DFT results

DFT (r2SCAN) predicts that scandium tantalum niobium oxide (Sc2TaNbO8) (P2) has a mean bond length between the Sc site and its 8 nearest neighbours of 2.393 angstrom.